DFT results

| Compound | Space group | Case | Functional | Remark | Result |
|---|---|---|---|---|---|
| Zr2PtNiGe4 | Pm | neutral Ni-on-Ge antisite (next to 3 Ge, 2 Ni, 1 Pt and 3 Zr), 32-atom cell, from the pure elements | r²SCAN | doubtful: it includes the strain energy of another functional's geometry | defect formation enthalpy ΔH_f 0.5 eV |
| (100) Br5PRb2 surface | I4mm | film thickness 11.6 Å | PBEsol | - | VBM depth below vacuum 5.7 eV |
| Sc4RhGa3 | P4/mmm | (110) surface, 4.7 Å film | HSE06 | - | density of states N(E) averaged over approximately E_F ± 0.2 eV 0.752 states/eV per atom |
| Ag4Au5Cu6 | R3 | - | PBEsol | - | formation energy 0.1 eV atom⁻¹ |
| La3OZn | Imma | neutral missing La atom (v_La) (13-fold site), simulation box of 30 atoms | TM | doubtful: a label or description may not fit the structure that was computed | density of states N(E) averaged over approximately E_F ± 0.4 eV 0.804 states/eV per atom |
| CaCuSb | P63/mmc | neutral H interstitial (H_i), supercell size: 24 atoms, reference: pure elements | PET-OMat-S (machine-learned potential) | - | defect formation enthalpy ΔH_f 0.3 eV |
| (100) KLaNaNbO5 surface | P4/nmm | film thickness 8.6 Å | MS0 | - | electron affinity 0.9 eV |
| ClHLi2O | P4mm | neutral missing H atom (v_H), simulation box of 40 atoms | mTASK | - | total magnetic moment per cell 0.999 μ_B; maximum local spin moment 0.766 μ_B |
| eta-N3Ta2 | - | - | r2SCAN+SOC | doubtful: it includes the strain energy of another functional's geometry | formation energy -1.2 eV atom⁻¹ |
| F3InV | Pm-3m | - | r²SCAN | - | maximum local spin moment 2.413 μ_B |
| Pd4Sn7Sr3 | P-1 | neutral missing Sn atom (v_Sn) (12-fold site), simulation box of 28 atoms | r²SCAN | - | density of states N(E) averaged over approximately E_F ± 0.4 eV 0.436 states/eV per atom |
| (010) Ga2La3Ni4 surface | C2/m | film thickness 8.4 Å | LDA | - | density of states N(E) averaged over approximately E_F ± 0.2 eV 0.871 states/eV per atom |
| (0001) Mo3V4 surface | R-3m | film thickness 6.2 Å | LDA | - | density of states N(E) averaged over approximately E_F ± 0.2 eV 1.510 states/eV per atom |
| (11-20) AsCuGeSe surface | R3m | film thickness 3.9 Å | r²SCAN | - | electron affinity 4.2 eV |
| (110) Fe5GaTi4 surface | P4/mmm | film thickness 8.2 Å | r²SCAN | doubtful | mean nearest-neighbour (NN) spacing 2.504 angstrom; geometric slab thickness excluding atomic radii 7.486 angstrom; minimum interatomic distance 2.439 angstrom |
| Co4MoNb | P-3m1 | - | r²SCAN | doubtful: it includes the strain energy of another functional's geometry | formation energy 0.0 eV atom⁻¹ |
| S2SeSr8Te5 | Immm | - | MACE-MPA-0+D3(BJ) (machine-learned potential) | - | bulk modulus B_0 40 GPa |
| (110) As4Au2La3 surface | C2/m | film thickness 7.9 Å | vdW-DF3-opt2 | - | calculated VBM–CBM gap 0.0 eV |
| Mg3La3PdAu2 | P31m | neutral Au vacancy, 54-atom cell | r²SCAN | - | average outward displacement of the defect's nearest neighbors 0.040 angstrom; largest displacement magnitude among host-lattice atoms 0.078 angstrom |
| K3ZrNb2O9 | P-3m1 | Ta substituting for Nb, 1 in 6 | r2SCAN+SOC | doubtful: it includes the strain energy of another functional's geometry | ΔE_sub -0.8 eV |
| (10-11) AgCu2Sn4 surface | R-3m | film thickness 3.7 Å | SOGGA | doubtful: it includes the strain energy of another functional's geometry | surface formation energy 0.7 J m⁻² |
| InAl3BAs5 | R3m | (11-20) surface, 3.9 Å film | r2SCAN+D3(BJ)-ATM | - | VBM depth below vacuum 5.5 eV |
| (11-20) F6KU surface | R-3 | film thickness 11.5 Å | HSE06 | - | magnetization M 0.1 Bohr magnetons per atom |
| AgAsPbS3 | P21/c | P-for-S substitution (P_S) (3-fold site), 1 in every 12 substituted | LDA | doubtful: it includes the strain energy of another functional's geometry | ΔE_sub 1.5 eV |